Task: estimate the r2SCAN+rVV10 shifted to the HSE06 gap result for TiSnS3 [Pnma, No. 62].
Answer: refractive index at long wavelengths 3.53, electronic permittivity 12.4, refractive index at 589 nm 4.09, birefringence at long wavelengths 0.125, birefringence at 589 nm 0.293 and onset of direct absorption at 1 per μm 1.03 eV

Task: estimate the r2SCAN+U shifted to the HSE06 gap result for La4MgMo2O12 [P-1, No. 2].
Answer: refractive index at long wavelengths 2.21, electronic permittivity 4.87, refractive index at 589 nm 2.31, birefringence at long wavelengths 0.081, birefringence at 589 nm 0.096 and onset of direct absorption at 1 per μm 2.20 eV

Q: What does r2SCAN+rVV10 shifted to the HSE06 gap give for C12H12NaO12Yb [C2221]?
A: The refractive index at long wavelengths is 1.60, the electronic permittivity is 2.56, the refractive index at 589 nm is 1.62, the birefringence at long wavelengths is 0.158, the birefringence at 589 nm is 0.172 and the Abbe number is 48.

Task: estimate the r2SCAN shifted to the HSE06 gap result for Ag5SbS4Cl2 [Amm2].
Answer: refractive index at long wavelengths 2.47, electronic permittivity 6.11, refractive index at 589 nm 2.87, birefringence at long wavelengths 0.066, birefringence at 589 nm 0.097 and onset of direct absorption at 1 per μm 1.97 eV

Q: What does r2SCAN shifted to the HSE06 gap + spin-orbit coupling give for BiBeF5 [C2/c, No. 15]?
A: The refractive index at long wavelengths is 1.57, the electronic permittivity is 2.47, the refractive index at 589 nm is 1.60, the birefringence at long wavelengths is 0.095, the birefringence at 589 nm is 0.114 and the Abbe number is 28.

Q: What does r2SCAN+rVV10 shifted to the HSE06 gap give for KTbGeS4 [P21]?
A: The refractive index at long wavelengths is 2.21, the electronic permittivity is 4.88, the refractive index at 589 nm is 2.30, the birefringence at long wavelengths is 0.103, the birefringence at 589 nm is 0.125 and the Abbe number is 18.

Task: estimate the r2SCAN shifted to the HSE06 gap + spin-orbit coupling result for fluorite-type HgF2.
Answer: refractive index at long wavelengths 1.78, electronic permittivity 3.16, refractive index at 589 nm 1.82, onset of direct absorption at 1 per μm 3.33 eV, computed onset above band gap 0.86 eV and onset of direct absorption at 10 per μm 4.55 eV

Task: estimate the r2SCAN+U shifted to the HSE06 gap result for Rb3U4O12 [R-3m, No. 166].
Answer: refractive index at long wavelengths 2.05, electronic permittivity 4.19, refractive index at 589 nm 2.11, birefringence at long wavelengths 0.003, birefringence at 589 nm 0.004 and Abbe number 24

Q: What does r2SCAN+rVV10 shifted to the HSE06 gap give for K2TcBr5Cl [I4mm, No. 107]?
A: The refractive index at long wavelengths is 2.05, the electronic permittivity is 4.20, the refractive index at 589 nm is 2.21, the birefringence at long wavelengths is 0.051, the birefringence at 589 nm is 0.074 and the onset of direct absorption at 1 per μm is 2.87 eV.

Q: What does r2SCAN+rVV10 shifted to the HSE06 gap give for Rb2US2Br2 [I4/mmm, No. 139]?
A: The refractive index at long wavelengths is 1.95, the electronic permittivity is 3.78, the refractive index at 589 nm is 2.05, the birefringence at long wavelengths is 0.215, the birefringence at 589 nm is 0.316 and the onset of direct absorption at 1 per μm is 2.71 eV.

Task: estimate the r2SCAN+U+rVV10 shifted to the HSE06 gap result for K2VCl4 [I4/mmm].
Answer: refractive index at long wavelengths 1.66, electronic permittivity 2.77, refractive index at 589 nm 1.68, birefringence at long wavelengths 0.004, birefringence at 589 nm 0.005 and Abbe number 44

Task: estimate the r2SCAN shifted to the HSE06 gap result for K2Zn2MnS4 [C2/m].
Answer: refractive index at long wavelengths 2.13, electronic permittivity 4.55, refractive index at 589 nm 2.21, birefringence at long wavelengths 0.075, birefringence at 589 nm 0.091 and onset of direct absorption at 1 per μm 3.61 eV

Q: What does r2SCAN+U+rVV10 shifted to the HSE06 gap give for CsAg2MoBr8 [P-1, No. 2]?
A: The refractive index at long wavelengths is 3.11, the electronic permittivity is 9.67, the refractive index at 589 nm is 2.06, the birefringence at long wavelengths is 1.936, the birefringence at 589 nm is 0.467 and the onset of direct absorption at 1 per μm is 0.48 eV.

Q: What does r2SCAN shifted to the HSE06 gap give for Li2BiIO6 [R-3, No. 148]?
A: The refractive index at long wavelengths is 2.07, the electronic permittivity is 4.27, the refractive index at 589 nm is 2.14, the birefringence at long wavelengths is 0.110, the birefringence at 589 nm is 0.133 and the Abbe number is 18.

Q: What does r2SCAN shifted to the HSE06 gap + spin-orbit coupling give for BiSBr [Pnma, No. 62]?
A: The refractive index at long wavelengths is 2.83, the electronic permittivity is 7.98, the refractive index at 589 nm is 3.39, the birefringence at long wavelengths is 0.158, the birefringence at 589 nm is 0.196 and the onset of direct absorption at 1 per μm is 2.06 eV.

Task: estimate the r2SCAN+rVV10 shifted to the HSE06 gap result for C14H11ClN2O [P-1, No. 2].
Answer: refractive index at long wavelengths 1.82, electronic permittivity 3.32, refractive index at 589 nm 1.88, birefringence at long wavelengths 0.239, birefringence at 589 nm 0.279 and Abbe number 20